DFT results

Br2 Cl4 Cr1 Mn2 (space group Pnnm)
functional: r2SCAN+U+rVV10
mass per unit volume: 3.61 g/cm3
decomposition energy (negative if stable): 50 meV atom⁻¹

Cr3 O8 (space group P-3)
functional: r2SCAN+U
mass per unit volume: 3.09 g/cm3

B2 Ge5 O7 Te6 (space group C2)
functional: DFT (PBE)
mass per unit volume: 2.69 g/cm3
decomposition energy (negative if stable): 69 meV atom⁻¹
cohesive energy: 4.40 eV/atom

C1 Cl2 Eu2 N2 (space group C2/m)
functional: DFT (PBE)
mass per unit volume: 4.70 g/cm3
decomposition energy (negative if stable): -31 meV atom⁻¹
cohesive energy: 5.12 eV/atom

Hg1 S4 Si1 Sr1 (space group I-4)
functional: r2SCAN+rVV10
mass per unit volume: 4.49 g/cm3
cohesive energy: 3.98 eV/atom

Fe5Pd3B (space group Pm)
functional: r2SCAN meta-GGA
mass per unit volume: 8.92 g/cm3
decomposition energy (negative if stable): 216 meV atom⁻¹
cohesive energy: 4.59 eV/atom
D(E_F): 0.66 per eV per atom

BaLu2S4 (space group Cmcm)
functional: r2SCAN+rVV10
mass per unit volume: 6.00 g/cm3
decomposition energy (negative if stable): 34 meV atom⁻¹
cohesive energy: 5.81 eV/atom
lab value: BaLu2S4 (CaFe2O4 type, Pnma): density = 5.99 g/cm³ (X-ray density)

caesium zinc phosphate (space group Pna21)
functional: r2SCAN meta-GGA
mass per unit volume: 4.14 g/cm3
decomposition energy (negative if stable): -70 meV atom⁻¹
cohesive energy: 4.73 eV/atom

F8 Pd1 Ru1 (space group Imm2)
functional: DFT (PBE)
mass per unit volume: 4.13 g/cm3
decomposition energy (negative if stable): 67 meV atom⁻¹
cohesive energy: 3.44 eV/atom

B1 O5 Sc1 Si1 (space group C2/c)
functional: r2SCAN meta-GGA
mass per unit volume: 4.03 g/cm3
decomposition energy (negative if stable): 77 meV atom⁻¹
cohesive energy: 6.74 eV/atom

Cs2AgGaC6 (space group Amm2)
functional: r2SCAN meta-GGA
mass per unit volume: 3.76 g/cm3
decomposition energy (negative if stable): 489 meV atom⁻¹
cohesive energy: 4.88 eV/atom

Cd1 F7 Rb1 Zr1 (space group Cmcm)
functional: r2SCAN meta-GGA
mass per unit volume: 4.34 g/cm3
decomposition energy (negative if stable): 2 meV atom⁻¹
cohesive energy: 4.80 eV/atom

lead metatantalate (space group P-31m)
functional: r2SCAN meta-GGA
mass per unit volume: 8.44 g/cm3
decomposition energy (negative if stable): 32 meV atom⁻¹
cohesive energy: 6.71 eV/atom

potassium hexachloromanganate(IV) (space group Fm-3m)
functional: r2SCAN+U
mass per unit volume: 2.51 g/cm3
decomposition energy (negative if stable): -31 meV atom⁻¹
lab value: density = 2.56 g/cm³ (K2PtCl6 type, powder, X-ray density)

Tm2NiAs2 (space group P63/mmc)
functional: DFT (PBE)
mass per unit volume: 9.06 g/cm3
decomposition energy (negative if stable): 10 meV atom⁻¹
D(E_F): 0.27 per eV per atom

chromium monogermanide (space group Pnma), spin-unpolarized
functional: r2SCAN meta-GGA
mass per unit volume: 7.47 g/cm3
cohesive energy: 3.41 eV/atom
D(E_F): 0.781 per eV per atom

MgS2O7 (space group Cmcm)
functional: r2SCAN meta-GGA
mass per unit volume: 2.48 g/cm3
decomposition energy (negative if stable): 10 meV atom⁻¹
cohesive energy: 4.53 eV/atom

Hf1 Sc1 Te2 (space group P63/mmc)
functional: r2SCAN meta-GGA
mass per unit volume: 8.21 g/cm3
cohesive energy: 4.74 eV/atom
D(E_F): 0.51 per eV per atom

cesium hexafluorobismuthate (space group R-3)
functional: r2SCAN+rVV10
mass per unit volume: 5.34 g/cm3
decomposition energy (negative if stable): -123 meV atom⁻¹
cohesive energy: 3.53 eV/atom

LiLaTc2O6 (space group R32)
functional: r2SCAN meta-GGA
mass per unit volume: 6.24 g/cm3
decomposition energy (negative if stable): 41 meV atom⁻¹
cohesive energy: 5.79 eV/atom

manganese dioxide (space group R-3m)
functional: r2SCAN+rVV10
mass per unit volume: 4.64 g/cm3
decomposition energy (negative if stable): 89 meV atom⁻¹
cohesive energy: 5.04 eV/atom
lab value: MnO2 (phase not stated): density = 5026 kg/m³ (298 K), cohesive energy = 1299.1 kJ/mol (enthalpy of atomisation at 298 K)

B6 C4 Ta5 Zr1 (space group R-3m)
functional: r2SCAN meta-GGA
mass per unit volume: 11.87 g/cm3
decomposition energy (negative if stable): 299 meV atom⁻¹
cohesive energy: 7.51 eV/atom
D(E_F): 0.42 per eV per atom

Co7Ni (space group P-3m1)
functional: r2SCAN meta-GGA
mass per unit volume: 9.18 g/cm3
decomposition energy (negative if stable): 18 meV atom⁻¹
cohesive energy: 4.71 eV/atom
D(E_F): 0.66 per eV per atom

As2 Mn1 (space group I4/mcm)
functional: r2SCAN meta-GGA
mass per unit volume: 7.26 g/cm3
cohesive energy: 2.96 eV/atom

KNa2Au3Se3 (space group P21/m)
functional: r2SCAN+rVV10
mass per unit volume: 6.63 g/cm3
decomposition energy (negative if stable): 24 meV atom⁻¹
cohesive energy: 3.24 eV/atom

I1 Na1 O6 Pb2 (space group P21/c)
functional: r2SCAN meta-GGA
mass per unit volume: 7.77 g/cm3
decomposition energy (negative if stable): -37 meV atom⁻¹
cohesive energy: 3.57 eV/atom

NaLiBa2F6 (space group P21/c)
functional: r2SCAN meta-GGA
mass per unit volume: 4.97 g/cm3
cohesive energy: 4.90 eV/atom

chromium oxide hydroxide (space group Pna21)
functional: r2SCAN+U
mass per unit volume: 4.50 g/cm3
decomposition energy (negative if stable): 11 meV atom⁻¹
lab value: CrO(OH) (bracewellite, Pnma): density = 4.47 g/cm³ (single crystal)

Al3 Te5 Tl1 (space group I212121)
functional: r2SCAN+rVV10
mass per unit volume: 5.20 g/cm3
cohesive energy: 3.39 eV/atom

Bi1 O6 Pb2 (space group P42/mnm)
functional: r2SCAN meta-GGA
mass per unit volume: 9.14 g/cm3
decomposition energy (negative if stable): 16 meV atom⁻¹
cohesive energy: 3.77 eV/atom
D(E_F): 0.19 per eV per atom

Pt3 Si1 (space group I4/mcm)
functional: r2SCAN meta-GGA
mass per unit volume: 17.29 g/cm3
cohesive energy: 5.92 eV/atom
D(E_F): 0.19 per eV per atom
lab value: Pt3 Si1 (phase not stated): density = 17.549 g/cm³ (X-ray)

Au1 Ba2 (space group Fm-3m)
functional: r2SCAN+rVV10
mass per unit volume: 6.47 g/cm3
cohesive energy: 3.25 eV/atom